Computed values

rhombohedral TlBiTe$_{2}$(0001) with a hexagonal Mo$_{2}$GaC(0001) overlayer was studied in r2SCAN+rVV10 (remark: this method failed a lab check: work of separation), where its work of separation (WoS) equals 2.17 J m⁻².
Within r2SCAN, V3Si on InAlP2(110) is found to have an energy per unit interface area of 0.79 J m⁻².
the cubic ScPdSb(110)/orthorhombic Zn$_{2}$SnO$_{4}$(100) [spinel (110)] heterojunction was studied in r2SCAN+rVV10 with HSE06 band edges, where its valence band offset ΔE$_{v}$ (positive if lower in Zn$_{2}$SnO$_{4}$) equals 2.69 eV and its conduction band offset ΔE$_{c}$ (positive if lower in Zn$_{2}$SnO$_{4}$) equals 0.27 eV.
Within r2SCAN, a ScPt contact on 3C-SiC(110) is found to have an energy per unit interface area of 1.32 J m⁻².